formula, symmetry, system, method, result
orthorhombic Na3LiP2O7, #20, "(001)-oriented surface, half a plane of Na termination above O, from the bulk band edges", hybrid DFT (HSE06), EA 0.23 eV
FeInO3, #167, disordered solid solution, r2SCAN+U, mixing energy per atom (ΔE_mix) 44.6 meV per atom; ΔH_mix/[x(1 − x)] 0.446 eV per shared site; spin magnetisation per atom 0.00 μ_B/atom; calculated density 6.34 g/cm3; unit-cell volume increase over the Vegard value 0.6 %